- cubic Zr6BiSb (Pm-3, no. 200), Al_Sb, 1-in-8 replacement: r²SCAN+D3(BJ) density of electronic states g(E) within roughly 0.4 eV on either side of the Fermi level 1.224 states/eV per atom